Simulation summary

Formula & Space group & Case & Method & Remark & Result \\
\hline
hydrogen-passivated silicon (001) 2×1 surface at −3.0% strain parallel to the surface & - & reaction H* + H* → H2(g) (recombinative desorption) at the two atoms of one dimer (Si-H and Si-H), surface cell area 2.22 nm² & transition-state theory on ωB97M-V//r²SCAN+rVV10 & r2SCAN+rVV10 missed its lab check on barriers & base-10 logarithm of the barrier-crossing rate constant in s⁻¹ at 400 °C -8.0; base-10 logarithm of the barrier-crossing rate constant in s⁻¹ at 600 °C -3.1; base-10 logarithm of the barrier-crossing rate constant in s⁻¹ at 800 °C 0.0; base-10 logarithm of the barrier-crossing rate constant in s⁻¹ at 1000 °C 2.2 \\
CO2 adsorbed on fluorinated monoclinic HfO2(-111), with 18.3 F per nm² & - & coverage 0.76 per nm², intact & r²SCAN+rVV10 & the surface is metastable, as it has a lower form & minimum O-Hf distance between adsorbate O and surface Hf 2.63 Å; largest change in C-O bond length on adsorption 0.010 Å \\
amorphous SiOCN (hydrogen content 11 at.%, cell composition Si$_{40}$O$_{40}$N$_{18}$C$_{10}$H$_{14}$) & - & reaction Si-N + HCl → Si-Cl + H-N of one molecule with one Si-N bond, at one 1.74 Å bond picked as typical, with the attacked Si bonded to 3 O and 1 N, and the leaving N to 1 H and 2 Si at angles of 107° and 139° to the bond, in the product & r²SCAN+rVV10 & the glass is a bond-switching model; the attacked bond doesn't fully break & Si–N distance (attacked atom to leaving atom) 2.02 Å; distance from the molecule-derived Cl to the attacked Si site 2.24 Å; interatomic distance between the reacting molecule's Cl and the migrating H 2.51 Å; r(leaving N···transferred H) 1.04 Å \\
(11$\bar{2}$0) slab in vacuum with 10 cation layers cleaved from bulk wurtzite ZnO (space group P6_3mc) & - & before adsorption & r²SCAN+rVV10 & not checked against measurements & cation-plane spacing d(1–2), numbered from the outermost plane, mean of top and bottom 1.338 Å; cation-plane spacing d(2–3), numbered from the outermost plane, mean of top and bottom 1.689 Å; cation-plane spacing d(3–4), numbered from the outermost plane, mean of top and bottom 1.585 Å; cation-plane spacing d(4–5), numbered from the outermost plane, mean of top and bottom 1.633 Å; cation-plane spacing d(5–6), numbered from the outermost plane, mean of top and bottom 1.603 Å \\
gas-phase reaction Cu(thd)2 + HF → CuF(thd) + Hthd & - & thd: 2,2,6,6-tetramethyl-3,5-heptanedionato & PBE0-D3(BJ) & not checked against measurements & enthalpy of reaction at 298 K 71.0 kJ/mol; entropy of reaction, ΔS$_{rxn}$ (T = 298 K, P = 1 bar) 71 J/(mol K) \\
gas-phase dissociation SeH(iPr) → SeH + iPr & - & - & PBE0-D3(BJ)//ωB97X-D3(BJ) & not checked against measurements & bond dissociation energy D_0 2.50 eV \\
Zr$_{41}$Si$_{11}$N$_{48}$ (amorphous) & - & spin-restricted, neighbours counted up to 0.45 Å beyond the summed covalent radii & DFT (r2SCAN) & a learned potential made the glass & average number of Si neighbors per N atom 0.26; average number of Zr neighbors per N atom 4.01; average number of N neighbors per Si atom 1.17; average Si-Si CN 0.72; average number of Zr neighbors per Si atom 5.31; average number of N neighbors per Zr atom 4.71 \\
MAX-phase Ti$_2$GeC & - & DFT-r2SCAN optimised crystal structure & r²SCAN+SOC + Boltzmann transport with a constant relaxation time & the same calculation in r2SCAN missed its lab check on Hall coefficients for a constant mean free path; a component's sign depends on the scattering that is assumed & initial slope dρ_H/dB of the ordinary Hall resistivity for B ∥ a at 295 K (negative if electron-like) -3.91 ×10⁻¹⁰ m³/C; ordinary Hall coefficient R$_0$ in the low-field limit (T = 295 K, H ∥ c, negative for electrons) -1.09 ×10⁻¹⁰ m³/C; 295 K ordinary Hall coeff. (low field, avg. over directions, − for electrons, + for holes) -2.97 ×10⁻¹⁰ m³/C \\
otherwise adsorbate-free Si(001) 2×1 surface with one P atom in the subsurface directly under the adsorption site & - & reaction H* + H* → H2(g) (recombinative desorption) at the two atoms of one dimer (Si-H and Si-H), surface cell area 2.36 nm² & HSE06-D3(BJ)//r²SCAN+rVV10 & r2SCAN+rVV10 missed its lab check on barriers; its electronic state is in doubt & activation energy 2.61 eV; reverse activation energy from the adsorbed products 0.57 eV \\
acetic acid adsorbed on bare β-Ga2O3(010) & - & molecular adsorbate, areal density 0.73 nm⁻² & HSE06-D3//r²SCAN+rVV10 & the surface is metastable, as it has a lower form; at best metastable, as a reacted form is lower in r2SCAN+rVV10; a bond of the surface opens & E$_{ads}$ (negative for stable adsorption) -2.14 eV \\
amorphous In-Zn oxide (In:Zn = 1:3) & - & In atom (bonded to 6 O; 3.86 Å from the defect) at an O vacancy holding one H (charge +1; as H on metal; the missing O was bonded to 2 In and 2 Zn; nearest metals Zn at 1.8 Å, Zn at 2.3 Å, In at 2.5 Å, In at 2.6 Å and Zn at 2.8 Å) & HSE06 on r²SCAN geometries & such values missed their lab check, which had only other elements; a learned potential made the glass & ¹¹⁵In NQCC (C_Q) 85 MHz \\
amorphous phase of In-Ga-Zn-O with 1:3:2 cation stoichiometry & - & Ga atom (neighbours O at 1.82, 1.85 and 1.86 Å; nearest metal Zn at 2.97 Å; 2.07 Å from the defect) with the most spin in its sphere at an O vacancy holding two H (charge +1; as one H on metal and a hydroxyl; the missing O was bonded to 2 Ga and 2 Zn; nearest metals Zn at 1.7 Å, Ga at 1.9 Å, Ga at 2.3 Å, Zn at 2.5 Å and Ga at 3.4 Å) & DFT (r2SCAN) & a learned potential made the glass; it may ionize in a larger cell; this form is never the stable one in HSE06 & site-projected s spin magnetisation (PAW sphere) 0.064 electrons; atomic p spin population (PAW sphere) 0.076 electrons; d-orbital spin population in the atom's PAW sphere 0.016 electrons \\
polar orthorhombic (Pca21) HfO2 with Al on 6.25% of the cation sites and compensating vacancies on 1.56% of the O sites & - & (111) film at -2% biaxial strain, one quasi-random Hf30Al2O63 cell, uniform polarization reversal with the polar and spacer layers swapping roles & HSE06 on r²SCAN+rVV10 geometries & the polar phase is strongly distorted; the band's highest image may be no saddle & calculated electronic band gap (at the transition state) 5.62 eV \\
polar orthorhombic (Pca21) Hf0.25Zr0.75O2 with uncompensated vacancies on 1.56% of the O sites & - & stress-free, one quasi-random Zr24Hf8O63 cell, uniform polarization reversal with oxygen crossing the cation planes, through Pbcm & DFT (PBEsol) & not checked against measurements & energy barrier to polarisation reversal, ΔE$_b$ 132.8 meV per formula unit; E$_{reversed}$ − E$_{initial}$ (dopants fixed in place) 0.4 meV per formula unit; spontaneous polarisation along c, taken as half the switched charge 65.7 μC cm⁻² \\
Hf dopant on the Al sublattice at the (21$\bar{3}$0)-plane 180° domain wall in wurtzite AlN & - & inversion domain boundary (IDB*) stepping via migration of its kinks, kink spacing 2½ cells, +4% biaxial strain normal to the polar axis, q = +1, 83 Å² of wall per defect & PBEsol on r²SCAN+rVV10 geometries & not checked against measurements; uncorrected for its images' field, which can attract the wall & E$_{bind}$ (defect–wall, positive when attractive) 0.140 eV; absolute value of the defect energy difference between the two domains 0.000 eV \\
β-Si$_3$N$_4$(0001) terminated with 6.0 NH$_2$ and 6.0 NH groups per nm² & - & reaction N-H* + MoCl5 → N-MoCl4* + HCl (first ligand exchange), surface cell area 1.50 nm² & RPBE//r²SCAN+rVV10 & not checked against measurements; includes a rearrangement after desorption; other bonds change too & E$_{des}$ of the gaseous product -1.35 eV \\
B3 (zinc blende) Al$_{0.67}$Sc$_{0.33}$N containing 18.8 at.% substitutional Zn (cation-site basis) and 6.25% compensating V_N (N-site basis) & - & σ = 0, single SQS configuration, Al$_{23}$Sc$_{16}$Zn$_9$N$_{45}$ & DFT (LDA) & not checked against measurements & energy relative to the wurtzite phase 120.9 meV per formula unit \\
reaction Mo(CH3NCH2)(N(CH3)2)* → Mo(N(CH3)2)* + CH3NCH2* on Mo(321) & - & - & optB88-vdW//rev-vdW-DF2 & this method puts whole depositions too far uphill & reaction energy E$_{rxn}$, non-interacting separate adsorbates 0.20 eV \\
single Na atom on freestanding pristine monolayer GaSe & - & adsorbed state, relaxed & r²SCAN+rVV10 & the spin state depends on the k-mesh & site-projected moment of Na (Hirshfeld scheme) 0.08 μB; N↑ − N↓ 1 μB \\
amorphous Al$_2$O$_3$ with 7.2×10¹⁴ OH/cm² & - & reaction O-H* + MoOF4 → O-MoOF3* + HF at a full inhibitor layer of (dimethylamino)trimethylsilane (bound by SiMe3(NMe2) + H* → SiC3H9* + C2H7N; 2.7 per nm²), 1.11 nm² supercell, gas pressure 10 Pa & transition-state theory on optB88-vdW//r²SCAN+rVV10 & not checked against measurements; one patch of a glass that a learned potential made; the slab has a lower form; with estimated vibrations & Arrhenius activation energy at 400 °C, relative to the adsorbed state 0.91 eV; log10 k$_{fwd}$ (k$_{fwd}$ in s⁻¹, adsorbed reactant) at 400 °C 6.5; log10 k$_r$ (reverse reaction, k$_r$ in s⁻¹) at 400 °C 9.0; Arrhenius activation energy for desorption of the gaseous product at 400 °C 0.24 eV; common logarithm of k$_{des}$ in s⁻¹ for the volatile product at 400 °C 12.4; log10 of the reaction probability at 400 °C -5.5 \\
anatase titanium(IV) oxide & I4$_1$/amd & F interstitial migration, path: the lowest for long-range travel within one plane, charge +1 & DFT (r2SCAN) & a rival form or path lies close; not checked against measurements & migration barrier at a hydrostatic volumetric strain of -1.5% 2.576 eV; migration barrier at a hydrostatic volumetric strain of +1.5% 2.557 eV; E$_m$ at +2% biaxial (001) in-plane strain 2.493 eV; activation energy for migration in the most favorable orientation, uniaxially stressed along [100] to -1% strain 2.579 eV; activation energy for migration in the most favorable orientation, uniaxially stressed along [100] to +1% strain 2.547 eV \\
the reaction Rh(CH2CHCH2)2(CH2CHCH)* → Rh(CH2CHCH2)2* + CH2CHCH* on Rh(111) & - & - & rev-vdW-DF2 & this method missed its lab check; the saddle has no imaginary mode on a rigid slab & activation barrier relative to the adsorbed reactant 0.16 eV \\
breakdown of CFCO already adsorbed on ruthenium (0001) into CF* and CO* & - & - & optB88-vdW//rev-vdW-DF2 & the same calculation in rev-vdW-DF2 missed its lab check & activation barrier relative to the adsorbed reactant 0.25 eV \\
organosilica glass (SiCOH) with Si:CH3 = 3:1 (model composition Si$_{30}$C$_{10}$O$_{55}$H$_{30}$) & - & reaction Si-O + HF → Si-F + H-O of one molecule with one Si-O bond, for one representative 1.62 Å Si–O bond, attacked Si coordinated by 4 O, leaving O by 2 Si, Si–O–Si angle 132° & PBE0-D3(BJ) on r²SCAN+rVV10 geometries & the glass is a bond-switching model & calculated band gap E$_g$ at Γ of the pristine host (no molecule present) 7.95 eV; calculated E$_g$(Γ) of the cell in the reactant complex 7.92 eV; calculated HOMO–LUMO gap of the product cell at Γ 8.06 eV \\
one Ti atom on free-standing monolayer 1T-TiS2 with one S vacancy in the upper face & - & - & HSE06+rVV10 on r²SCAN+rVV10 geometries & the same calculation in r2SCAN+rVV10 missed its lab check; a lower state that displaces an atom of the sheet isn't counted & E$_{ads}$ at the most favorable site, referenced to the isolated atom, positive for binding 4.64 eV; ΔE$_{min}$ (ref. adatom on pristine sheet) 0.20 eV \\
Sc-doped wurtzite AlN (33.3% of cations replaced), dopants in full columns along [0001] & - & monodomain state, Al$_{32}$Sc$_{16}$N$_{48}$ cell at its equilibrium lattice parameters & DFT (r2SCAN) & - & elastic modulus C11 314 GPa; elastic modulus C12 147 GPa; elastic modulus C13 129 GPa; elastic modulus C33 230 GPa; elastic modulus C44 103 GPa \\
the gas-phase dissociative ionization e⁻ + AlH(OEt) → Al(OEt) + H⁺ + 2 e⁻ & - & - & r²SCAN-D4//ωB97X-D3(BJ) & not checked against measurements & thermochemical reaction threshold ΔE(0 K) 15.27 eV \\
surface reaction SiI$_3$CH$_2$CHCH$_2$* → SiI$_2$CH$_2$CHCH$_2$* + I* on the Ni-terminated δ-Ni$_2$Si(100) surface (axes b < a < c) & - & - & optB88-vdW//rev-vdW-DF2 & the same calculation in rev-vdW-DF2 missed its lab check & activation barrier relative to the adsorbed reactant 0.46 eV; transition-state energy relative to the gas-phase reactant -1.99 eV \\
a-InGaZnO$_4$ (cooling rate 3 K/ps) & - & O atom (bonded to 3 In and 1 Zn; 3.98 Å from the defect) at interstitial H (charge -1; as H on metal; nearest metals In at 1.9 Å, In at 2.0 Å, Ga at 2.7 Å, Ga at 2.8 Å and Zn at 3.0 Å) & DFT (r2SCAN) & such values missed their lab check; a learned potential made the glass; usually not the lowest form at this charge & NQCC C_Q for ¹⁷O -2.64 MHz; asymmetry η$_Q$ of the quadrupole coupling tensor 0.85 \\
adsorbed AlCl3 on the hydroxylated (-111) surface of monoclinic ZrO2, with 4.5 bridging OH groups per nm² & - & molecular adsorption, coverage 0.75 nm⁻² & HSE06-D3//r²SCAN+rVV10 & not checked against measurements; a bond of the surface opens & adsorption energy with respect to 1/2 Al$_2$Cl$_6$(g) -3.35 eV \\
aqueous [In(H2P2O7)(H2O)5]⁺ & - & octahedral, singlet, ligand bound by 1 phosphoryl O, protonated at phosphoryl O ×2; ligand, in any protonation state: pyrophosphate & B3LYP-D4/C-PCM with no outer waters & - & bond distance d(O–H) for the H with the most positive atomic charge 0.973 Å; zero-point energy (ZPE) 466.8 kJ/mol; co-ordination number of the indium centre 6 \\
PtBa & P6$_3$/mmc & DFT-r2SCAN optimised crystal structure & LAK + Boltzmann transport with a constant mean free path & the same calculation in r2SCAN missed its lab check & effective carrier density derived from the magnitude of the averaged Hall coefficient at 295 K 4.42 ×10²² cm⁻³; Hall mobility at 295 K divided by the mean free path in nm 0.300 cm²/(V s) \\